DFT results

crystal  symmetry  system  functional  remark  result
rutile germanium dioxide  P4<sub>2</sub>/mnm, tetragonal  nitrogen on the oxygen site next to aluminum on the germanium site, minimum-energy configuration at every charge state  DFT-HSE06  depends on the cell's size; not checked against measurements  lowest principal value of the elastic dipole (positive if it expands the crystal) (charge +4, Fermi level at the valence band top) 15.3 eV; middle principal value of the elastic dipole (positive if it expands the crystal) (charge +4, Fermi level at the valence band top) 20.8 eV; highest principal value of the elastic dipole (positive if it expands the crystal) (charge +4, Fermi level at the valence band top) 35.1 eV
diamond-cubic germanium  -  hydrogen in an interstitial position next to a germanium vacancy, minimum-energy configuration at every charge state  DFT-r2SCAN  -  lowest principal value of the elastic dipole (positive if it expands the crystal) (charge -2, Fermi level at the valence band top) -9.9 eV; middle principal value of the elastic dipole (positive if it expands the crystal) (charge -2, Fermi level at the valence band top) -1.9 eV; highest principal value of the elastic dipole (positive if it expands the crystal) (charge -2, Fermi level at the valence band top) -0.8 eV